Simulation summary

*IrF6 + *Al → *IrF5 + *AlF on Ir(111) by rev-vdW-DF2 (remark: this method puts whole depositions too far uphill) => reaction energy (each species adsorbed separately) -3.07 eV
reaction Al(CH3CH(CH2)CH3)* → Al* + CH3CH(CH2)CH3* on Al-terminated θ-CuAl2(001) by harmonic transition-state theory on RPBE//rev-vdW-DF2 (remark: the saddle has no imaginary mode on a rigid slab) => log10 of the forward rate constant in s⁻¹ (200 °C) 7.1, log10 of the forward rate constant in s⁻¹ (300 °C) 7.9, log10 of the forward rate constant in s⁻¹ (400 °C) 8.6, log10 of the backward rate constant in s⁻¹ (300 °C, per site at unit coverages) 6.9
HfO2:In (Pca2₁, 6.25% cation-site substitution, 1.56% of O sites vacant for charge balance), single-domain (001) epitaxial film at 0% in-plane biaxial strain, single Hf30In2O63 SQS, 1 ∥ long axis, 3 ∥ polarization defined relative to the fluorite phase by DFT (PBEsol) (remark: not checked against measurements) => piezoelectric constant e33 -1.14 C/m², piezoelectric constant e31 -1.37 C/m², piezoelectric constant e32 -1.20 C/m², piezoelectric constant e15 -0.14 C/m², piezoelectric constant e24 0.64 C/m²
cyclo[CH2CH2CH2CH2CH2](ads) → cyclo[CH2CH2CH2CH2CH](ads) + H(ads) on the mixed Ru/Si-terminated (110) surface of CsCl-structured RuSi by RPBE//rev-vdW-DF2 (remark: the reactant is unbound in this method, so this means little) => activation barrier from the adsorbed reactant 1.27 eV